Q: What does HSE06-D3//r2SCAN+rVV10 give for pyridine adsorbed on bare α-quartz SiO2(0001), closed by siloxane bridges (coverage 0.70 per nm², intact) (remark: not checked against measurements)?
A: The adsorption energy, defined as E(adsorbate/surface) − E(surface) − E(free adsorbate) is -0.46 eV.